Computed values

According to WC, Al6Cu2CoRu(11-20) (space group P3m1, #156) (6.1 Å film) (remark: doubtful: it includes the strain energy of another functional's geometry) has a surface energy σ of 1.8 J m⁻².
At the HSE06 level, Pd5Fe4(1 1 0) (space group I4/mmm, #139) (11.3 Å film) (remark: doubtful: it includes the strain energy of another functional's geometry) shows a surface energy σ of 1.4 J m⁻².
At the TM level, the (11-20) surface of Be2Hf (space group P6/mmm) (11.3 Å film) shows a surface energy σ of 3.0 J m⁻².
At the PET-MAD-S 1.6 (machine-learned potential) level, Bi2SbTe(11-20) (space group R-3m, #166) (9.2 Å film) shows a surface energy σ of 0.3 J m⁻².
According to vdW-DF-C09, NiPt2(0 0 1) (space group I41/amd, #141) (22.8 Å film) (remark: doubtful: it includes the strain energy of another functional's geometry) has a surface energy σ of 2.9 J m⁻².
According to PBEsol, MnNb8(1 0 0) (space group I4/mmm, #139) (19.3 Å film) has a surface energy σ of 2.6 J m⁻².
According to HSE06, GaRbPH(11-20) (space group P3m1, #156) (7.9 Å film) has a surface energy σ of 0.4 J m⁻².
According to MS-PBEl, Au5Hf(0 1 0) (space group Cmmm, #65) (18.1 Å film) (remark: doubtful: it includes the strain energy of another functional's geometry) has a surface energy σ of 1.0 J m⁻².
At the r2SCAN level, the (100) surface of Cs2GeF2Cl4 (space group I4/mmm) (7.0 Å film) shows a surface energy σ of 0.1 J m⁻².
According to AM05, Y4CSn2(1 0 0) (space group I4/mmm, #139) (11.8 Å film) (remark: doubtful: it includes the strain energy of another functional's geometry) has a surface energy σ of 1.2 J m⁻².
At the mBEEF level, Hg4CdSeTe4(1 0 0) (space group Imm2, #44) (9.1 Å film) (remark: doubtful: it includes the strain energy of another functional's geometry) shows a surface energy σ of 0.1 J m⁻².
At the HISS level, SnZr2(1 0 1) (space group I4/mcm, #140) (4.4 Å film) (remark: doubtful: it includes the strain energy of another functional's geometry) shows a surface energy σ of 1.7 J m⁻².
At the LDA level, Mg2BaAs2(1 0 0) (space group I4/mmm, #139) (8.6 Å film) (remark: doubtful: it includes the strain energy of another functional's geometry) shows a surface energy σ of 1.0 J m⁻².
At the r2SCAN level, SnCdK2S4(1 0 0) (space group I-4, #82) (14.5 Å film) shows a surface energy σ of 0.3 J m⁻².
According to LDA, K3Cl2I(11-20) (space group P-3m1, #164) (11.4 Å film) (remark: doubtful: it includes the strain energy of another functional's geometry) has a surface energy σ of 0.3 J m⁻².
According to AM05, InZrSb2(0 1 0) (space group Amm2, #38) (7.9 Å film) (remark: doubtful: it includes the strain energy of another functional's geometry) has a surface energy σ of 0.9 J m⁻².
At the LDA level, ZnBeS2(11-20) (space group Cm, #8) (5.4 Å film) (remark: doubtful: it includes the strain energy of another functional's geometry) shows a surface energy σ of 0.7 J m⁻².
At the r2SCAN+SOC level, the (10-10) surface of Zr6PdTe2 (space group P-62m) (20.0 Å film) (remark: doubtful: it includes the strain energy of another functional's geometry) shows a surface energy σ of 1.3 J m⁻².
According to HSE06, the (10-10) surface of Al5Si (space group P-62m) (4.2 Å film) (remark: doubtful: it includes the strain energy of another functional's geometry) has a surface energy σ of 1.0 J m⁻².
According to HSEsol, CuNi2(0 0 1) (space group C2/c, #15) (10.1 Å film) (remark: doubtful: it includes the strain energy of another functional's geometry) has a surface energy σ of 1.4 J m⁻².
According to PBEsol, Mo6V(0001) (space group R-3m, #166) (18.8 Å film) has a surface energy σ of 3.4 J m⁻².
At the optB88-vdW level, TaHf2C2N(11-20) (space group P3m1, #156) (4.8 Å film) (remark: doubtful: it includes the strain energy of another functional's geometry) shows a surface energy σ of 3.6 J m⁻².
At the MACE-MPA-0 (machine-learned potential) level, CuMoTi(1 0 0) (space group P4/nmm, #129) (7.8 Å film) shows a surface energy σ of 2.4 J m⁻².
At the PBEsol level, PdNbHf(1 0 0) (space group P4/nmm, #129) (5.1 Å film) shows a surface energy σ of 2.4 J m⁻².
At the MACE-MPA-0 (machine-learned potential) level, the (110) surface of MgTm (space group Pm-3m) (5.4 Å film) shows a surface energy σ of 0.8 J m⁻².
At the LDA level, Cs2SiH6(1 1 0) (space group Fm-3m, #225) (5.9 Å film) (remark: doubtful: it includes the strain energy of another functional's geometry) shows a surface energy σ of 0.3 J m⁻².
According to r2SCAN+SOC, SnInMg2Sr(1 0 0) (space group I4mm, #107) (4.7 Å film) (remark: doubtful: it includes the strain energy of another functional's geometry) has a surface energy σ of 0.8 J m⁻².
According to WC, B2 iron monosilicide(1 1 0) (9.7 Å film) (remark: doubtful: it includes the strain energy of another functional's geometry) has a surface energy σ of 2.0 J m⁻².
According to r2SCAN, scheelite-type europium(II) molybdate(0 0 1) (11.5 Å film) has a surface energy σ of 0.6 J m⁻².
According to r2SCAN, CuNi3(11-20) (space group R-3m, #166) (4.9 Å film) (remark: doubtful: it includes the strain energy of another functional's geometry) has a surface energy σ of 2.3 J m⁻².
According to EAM (force field), CuPd3Fe(0 0 1) (space group Cmcm, #63) (3.9 Å film) has a surface energy σ of 1.7 J m⁻².
At the PBEsol level, TaYN2O(1 1 0) (space group Pmc21, #26) (6.3 Å film) shows a surface energy σ of 1.4 J m⁻².